When a lone rhodium adatom at an A step on Rh(111) whose edge has silicon in every second site is calculated with transition-state theory on RPBE with PBEsol's prefactor (remark: the same calculation in r2SCAN+rVV10 missed its lab check on barriers; the adatom is metastable, as it's lower once it enters or rearranges the surface; the added element's arrangement is assumed), the terrace hopping rate per path at 25 °C is 1.5e+10 s⁻¹ and the terrace hopping rate per path at 100 °C is 4e+10 s⁻¹.